| Formula | Symmetry | Case | Method | Remark | Result |
|---|---|---|---|---|---|
| Si dangling bond (backed by two Si and one Ge) with added F near the interface of HfO2/SiO2 on Si0.5Ge0.5(001) strained to Si | - | 0.6 Å into the Si0.5Ge0.5 from interface 4, the lower (001) face of Si0.5Ge0.5 against SiO2 | HISS | one site in one model; the site was built around H, so may be tight; a lower structure may be missing; not checked against measurements | binding energy (positive if bound) relative to a free F atom (charge 0 before and after) 5.48 eV; binding energy (positive if bound) relative to a free F atom (Fermi level at the VBM of Si0.5Ge0.5) 5.48 eV; binding energy (positive if bound) relative to a free F atom (Fermi level at mid-gap of Si0.5Ge0.5) 5.48 eV; binding energy (positive if bound) relative to a free F atom (Fermi level at the CBM of Si0.5Ge0.5) 5.09 eV |
| bare Si(100), with buckled dimers (p(2×2)) | - | N atom (in C4H10N; bonded to 2 C, and to Si of the surface) of reacted SiH2(NEt2)2 (split into C4H12NSi (on Si) and C4H10N (on Si)), coverage 0.42 per nm² | r2SCAN+rVV10 | other products may be lower | bond length N-C 1.46 Å; bond length N-Si (to the surface) 1.74 Å; height above the adsorbate-free surface's top heavy atom 1.4 Å |
| β-Si3N4(0001) (6.0 NH2/nm², 6.0 NH/nm²) | - | N atom (in C8H21N3Ta; bonded to C and Ta) of the adsorbed product of the step N-Ta(NtBu)(NEt2)2* + NH3 → N-Ta(NtBu)(NH2)(NEt2)* + HNEt2 (earlier: Ta(NtBu)(NEt2)3 binds at N-H and loses NEt2 as HNEt2), coverage 0.67 per nm² | r2SCAN+rVV10 | the product may have lower forms | bond length N-C 1.44 Å; bond length N-Ta 1.79 Å; height above the adsorbate-free surface's top heavy atom 2.6 Å |
| α-cristobalite SiO2(101) with 4.9 single silanols per nm² | - | band of the antisymmetric Al-C stretch of CH3 bonded to two Al (mixed with the symmetric Al-C stretch of CH3 bonded to Al; one mode per cell) at the reacting site after the step O-SiMe3* + Al2Me6 → O-Al2Me5* + SiMe4 (earlier: SiMe3(NMe2) binds at O-H and loses NMe2 as HNMe2), 1.6 nm² cell | r2SCAN+rVV10 | the product may have lower forms | mean length of the stretching bonds 2.032 Å; Cartesian force constant between the bond's two atoms (along the bond) 7.2 eV/Å²; share of the named motion in the band 41 % |
| InGaZnO4 (amorphous, low density, 4.75 g/cm³) | - | Ga atom (bonded to 4 O; 3.90 Å from the defect) at interstitial H (charge -1; as a hydroxyl; nearest metals In at 2.5 Å, Zn at 2.7 Å, Zn at 2.7 Å, In at 3.6 Å and Ga at 3.6 Å) | r2SCAN | such values missed their lab check; a learned potential made the glass; metals trap two of the electrons, and in HSE06 such forms are almost never as stable as charge +1; the sign means little, as η is near 1 | quadrupole coupling C_Q of ⁷¹Ga -20.6 MHz; field-gradient asymmetry η 0.91 |
| A-type lanthanum(III) oxide | - | germanium at the lanthanum position adjacent to interstitial oxygen, charge 0, spin 1/2, about C1 symmetry, nucleus: Ge with 4 O at 1.76 to 1.78 Å, part of the defect, 3.1 Å from the atom with the most spin | r2SCAN on HSE06 geometries | this charge is never the stable one; the isotropic part lacks core polarization | isotropic ⁷³Ge hyperfine coupling a 9.75 MHz; axial ⁷³Ge hyperfine coupling b (A∥ = a + 2b) 0.23 MHz |
| amorphous In-Ga oxide (In:Ga = 1:2) | - | O atom (bonded to 3 Ga; 3.09 Å from the defect) at interstitial H (charge +1; as a hydroxyl; nearest metals Ga at 2.3 Å, Ga at 2.5 Å, Ga at 2.6 Å, In at 2.8 Å and In at 2.9 Å) | LAK on r2SCAN geometries | such values missed their lab check; a learned potential made the glass | quadrupole coupling C_Q of ¹⁷O 4.99 MHz |
| amorphous 1:1:2 indium-gallium-zinc oxide | - | Zn atom (bonded to 4 O; 3.83 Å from the defect) at an O vacancy (charge +2; the missing O was bonded to 2 In and 2 Zn; nearest metals Zn at 1.8 Å, In at 2.3 Å, In at 2.3 Å, Zn at 2.8 Å and Ga at 3.3 Å) | r2SCAN | such values missed their lab check; a learned potential made the glass | quadrupole coupling C_Q of ⁶⁷Zn 6.4 MHz; field-gradient asymmetry η 0.82 |
| organosilica glass (SiCOH) with equimolar CH3 and Si (model composition Si22C22O33H66) | - | reaction Si-O + H2S → Si-SH + H-O of one molecule with one Si-O bond, at one 1.61 Å bond picked as typical, with the attacked Si bonded to 3 O and 1 C, and the leaving O to 2 Si at an angle of 149° to the bond | transition-state theory on r2SCAN+rVV10 | not checked against measurements; the glass is a bond-switching model; may be several orders of magnitude too high; rough, as the saddle's unstable mode wasn't resolved; a higher saddle may lie on the way; no tunnelling or back reaction | log10 of the rate constant in s⁻¹ (once the molecule is beside the bond, 25 °C) -27.8; log10 of the rate per bond in s⁻¹ (in equilibrium with the gas at 1 bar, 25 °C) -28.0 |
| the transition state for diffusion of B into the Ru(10-11) surface | - | 1.5 B atoms/nm², between its most stable site up to 2.15 Å deep and that 2.15 to 4.3 Å deep | rev-vdW-DF2 | - | vibrational frequency of B in the fixed host (lower of two modes across the path) 778 cm⁻¹; vibrational frequency of B in the fixed host (higher of two modes across the path) 806 cm⁻¹ |
| crystalline silicon (Fd-3m) with 7.7×10²⁰ cm⁻³ of sulfur impurities occupying 1.56% of the lattice sites | - | periodic array of neutral dopants, at the undoped r2SCAN lattice, no spin-orbit coupling | r2SCAN | not checked against measurements; its carriers are neither clearly free nor bound | calculated mean energy of the impurity band in the gap (above the valence band edge) 0.80 eV; calculated bottom of the impurity band in the gap (above the valence band edge) 0.37 eV; calculated top of the impurity band in the gap (above the valence band edge) 0.97 eV; filling of the impurity band in the gap 89 %; share on S of the impurity band in the gap 14 %; share on S's neighbors of the impurity band in the gap 35 % |
| slab model of the tetragonal Hf0.5Zr0.5O2 (001) surface (P42/nmc, free-standing, 6 cation layers) | - | indexed on a 3.6 × 3.6 × 5.2 Å cell, Hf and Zr in alternate planes, with 2 × (O replaced by NH) on each face per 26 Å² cell | LDA on r2SCAN+rVV10 geometries | not checked against measurements; the bare film is only metastable; it may have no barrier to the lower form; only metastable | energy change from the bare film (per O replaced by NH, taking up NH3 and giving off H2O, negative if favorable) 1.045 eV |
| cubic indium sesquioxide | - | silver at the indium position, charge -1, spin 1/2, on the In site with 6 O at a mean 2.19 Å, about C2 symmetry, nucleus: In with 6 O at 2.09 to 2.22 Å, 3.43 Å from the atom with the most spin, mean of 2 alike | DD-PBE0 on HSE06 geometries | the isotropic part lacks core polarization | isotropic ¹¹⁵In hyperfine coupling a -17.7 MHz; axial ¹¹⁵In hyperfine coupling b (A∥ = a + 2b) 0.35 MHz |
| monoclinic HfO2(010) between TiN(001) electrodes | - | O atom (bonded to 1 Si at 1.61 Å and 1 Hf at 2.00 Å with an angle of 141°; bonded to the added Si; 4.1 Å into the monoclinic HfO2(010) from the electrode's outer plane) at Si on Hf's site (3.1 Å into the monoclinic HfO2(010) from the electrode's outer plane) in a stack | PBEsol ΔSCF on r2SCAN geometries | atoms' shifts narrowly missed their lab check; one small model of the interface; the stack has a lower, rebuilt form; includes a wider rearrangement of the stack | core-level O 1s binding-energy shift (relative to the same atom without the defect) 1.26 eV; initial-state part of the O 1s shift (relative to the same atom without the defect) 0.65 eV; final-state (screening) part of the O 1s shift (relative to the same atom without the defect) 0.61 eV |
| bare (100) face of W | - | one impact of a neutral 25 eV He atom, incident along the normal, on a line that passes 1.63 Å from W at the top and 1.06 Å from W 1.5 Å below the top, slab at 0 K, depths below the host's highest atom, negative above it | r2SCAN molecular dynamics | one trajectory, not a mean | distance from the projectile to its nearest atom (at 12.2 fs) 1.29 Å; distance from the projectile to its nearest atom (at 14.7 fs) 1.34 Å; distance from the projectile to its nearest atom (at 26.1 fs) 1.04 Å; distance from the projectile to its nearest atom (at 56.6 fs) 1.39 Å; distance from the projectile to its nearest atom (at 114 fs) 1.53 Å; distance from the projectile to its nearest atom (at 215 fs) 1.68 Å |
| amorphous oxide of In and Zn in the atomic ratio 1:5 | - | O atom (bonded to 2 In and 1 Zn; 3.28 Å from the defect) at two interstitial H from a split H2 (charge 0; as one H on metal and a hydroxyl; the metals nearest to either H are Zn at 1.7 Å, Zn at 1.7 Å, Zn at 2.3 Å, Zn at 2.4 Å and Zn at 2.6 Å) | HSE06 on r2SCAN geometries | such values missed their lab check; a learned potential made the glass | quadrupole coupling C_Q of ¹⁷O 4.91 MHz |
| germanium (Ge) | - | indium at a substitutional site adjacent to phosphorus at a substitutional site, at the measured lattice, charge 0, atom: In with 1 P at 2.56 Å and 3 Ge at 2.56 Å, part of the defect | PBEsol ΔSCF on r2SCAN geometries | such values missed their lab check, which had only other elements; one k-point can split like atoms by about 0.3 eV | core-level In 3d binding-energy shift (relative to In on Ge's site at charge -1) 0.48 eV |
| monoclinic HfO2 | P21/c | interstitial Ni, net spin 1 μB at charge +3 and 0 μB at charge +2 | DD-r2SCAN | - | mass-weighted displacement ΔQ between the charge states (+3/+2) 2.31 amu^½ Å; largest displacement of an atom between the charge states (+3/+2) 0.16 Å |
| the reaction CH3OH* → CH3* + OH* on Mo(321) precovered with 1.2 PhEt per nm² | - | 1.67 nm² cell, PhEt: ethylbenzene | rev-vdW-DF2 | this method missed its lab check on clean surfaces' barriers; the clean surface's cell may differ in width | energy of the transition state less that on the clean surface, both relative to the gas 0.11 eV |
| cubic hafnium mononitride (HfN) | Fm-3m, no. 225 | scandium at the hafnium position, rich limits set by the pure elements or spontaneous vacancies, ignoring other compounds | optB86b-vdW on r2SCAN geometries | not checked against measurements | solution energy (Hf-rich, Sc from bulk Sc) -1.26 eV; solution energy (N-rich, Sc from bulk Sc) -2.92 eV |
| monoclinic zirconium oxide | - | scandium at the zirconium position adjacent to tantalum at the zirconium position, charge +1, spin 1/2, about C1 symmetry, nucleus: Ta with 7 O at 1.94 to 2.22 Å, part of the defect, 4.83 Å from the atom with the most spin | DD-PBE0 on HSE06 geometries | - | net spin on the atom (in its Voronoi cell) 0.000 electrons |
| 3C-SiC | F-43m | Fe on C's site, charge +3, 3 unpaired electrons, Fe relaxed off the site, like an interstitial beside a vacancy, no free-carrier scattering, 1e20 defects/cm³ | PBEsol (partly with r2SCAN force constants) + T-matrix and Boltzmann transport | the same calculation in r2SCAN missed its lab check on dopants that give free carriers; leaves out scattering by the defect's spin or reorientation; may not be converged in the phonon mesh; from a small supercell, whose images affect the defect strongly | lattice thermal conductivity at 300 K (with only the defect's mass change) 258 W/(m K) |
| α-Ga2O3 | R-3c | Be on Ga's site | DD-RSH-CAM | a charge may not be stable; the host's gap may be too wide; this method missed its lab check | transition level above valence band (+2/+1) 1.85 eV; transition level below conduction band (+2/+1) 4.04 eV; transition level above valence band (+1/0) 2.10 eV; transition level below conduction band (+1/0) 3.80 eV; transition level above valence band (0/-1) 2.18 eV; transition level below conduction band (0/-1) 3.72 eV |
| Co(0001) (clean) | - | band of the symmetric Co-Cl stretch of Cl bonded to three Co (mixed with the motion of the slab's own bonds; one mode per cell) at the reacting site after the step MoOCl4 → MoOCl3* + Cl*, 0.8 nm² cell | rev-vdW-DF2 | the product may have lower forms | mean length of the stretching bonds 2.316 Å |
| amorphous 2:2:1 indium-gallium-zinc oxide | - | O atom (neighbours Ga at 1.89 Å (which has 4 O), Zn at 2.00 Å (4 O), Ga at 2.03 Å (5 O), In at 2.24 Å (6 O)), defect-free, quenched sample 7, 1 eV broadening, energy scale calibrated to ZnO's measured peak | LAK with a full core hole on r2SCAN geometries | such values missed their lab check; a learned potential made the glass | onset of the O K-edge absorption (where the cross-section reaches 0.25 Mb) 532.71 eV; centroid of the O K-edge absorption (over 528 to 548 eV) 538.53 eV; peak energy of the O K-edge absorption (1st of 3 peaks) 535.5 eV; peak energy of the O K-edge absorption (2nd of 3 peaks) 538.5 eV; peak energy of the O K-edge absorption (3rd of 3 peaks) 541.8 eV |
| single Sc atom on free-standing ML 1T-ZrS2 with a top-bottom S vacancy pair at the shortest possible separation | - | - | rev-vdW-DF2 on r2SCAN+rVV10 geometries | the same calculation in r2SCAN+rVV10 missed its lab check; may not be converged; includes a lasting relaxation of the sheet; the empty opening is metastable; the highest hop lies on one face, not in the crossing | energy relative to the free atom (at the transition state for passing through) -3.73 eV; energy relative to an adatom on the pristine sheet (at the transition state for passing through) 1.19 eV |
| V_O–2H complex near the a-Al2O3/monolayer WSe2 interface | - | 1.7 Å into the amorphous Al2O3 from interface 1 | HISS | one site in one model; a metastable level in HSE06; includes a wider rearrangement of the stack; the same calculation in HSE06 missed its lab check | transition level above valence band of monolayer WSe2 (+2/+1) 1.54 eV; transition level above valence band of monolayer WSe2 (+1/0) 0.32 eV |
| aluminium nitride (AlN) | - | rhenium at the aluminum position, charge +2, spin 1, about C3v symmetry, nucleus: N with 3 Al at 1.96 Å and 1 Re at 1.97 Å, 1.97 Å from the atom with the most spin | PBEsol on HSE06 geometries | - | isotropic ¹⁴N hyperfine coupling a -1.42 MHz; axial ¹⁴N hyperfine coupling b (A∥ = a + 2b) -1.76 MHz; quadrupole coupling eQVzz/h of ¹⁴N 1.28 MHz; net spin on the atom (in its Voronoi cell) 0.138 electrons |
| arsenic vacancy near the interface between Al2O3 and In-terminated InAs(001) | - | 2.0 Å into the InAs from interface 1, the upper cation-terminated (001) face of InAs against Al2O3, at a site bonded to 4 In | HSE06 | one site in one model; one charge is only metastable; includes a wider rearrangement of the stack; the defect moves or rebonds away from this site; this method missed its lab check | transition level above valence band of InAs (-1/-2) 1.87 eV; transition level below conduction band of InAs (-1/-2) -1.62 eV; transition level above valence band of amorphous Al2O3 (-1/-2) 4.21 eV; transition level below conduction band of amorphous Al2O3 (-1/-2) 1.22 eV |
| an extra Ni atom in amorphous MgSiO3 | - | charge 0, mean over cells' lowest sites | r2SCAN | a learned potential made the glass | Bader charge of Ni -0.06 e; net spin moment 0.0 μB |
| single O2 molecule + free-standing graphene with a 6-atom, single-hexagon pore | - | in its physisorption well | r2SCAN+rVV10 | the molecule can also react with the sheet | distance of its centre of mass from the sheet's mid-plane 1.79 Å; lateral distance of its centre of mass from the defect's centre 0.37 Å; acute angle between the molecule's axis and the sheet's normal 74 degrees; Bader charge of the molecule -0.05 e; shortest distance from the molecule's O to the sheet's C 2.77 Å; O-O bond length in the molecule 1.226 Å |
| unmodified titanium (0001) | - | ordered monolayer of the carboxylic acid C5H10O2 (R-COOH → RCOO* + ½ H2, R = butyl) | optB88-vdW on rev-vdW-DF2 geometries | this kind of calculation missed its lab check; r2SCAN+rVV10's magnetism here may be an artefact; at one density or more, a carboxylate has bent over, and binds through its carbon too; at one density or more, without spin, though the layer may be magnetic | packing density with the lowest energy per molecule (out of 3.85, 4.49 and 5.39) 3.85 molecules/nm² |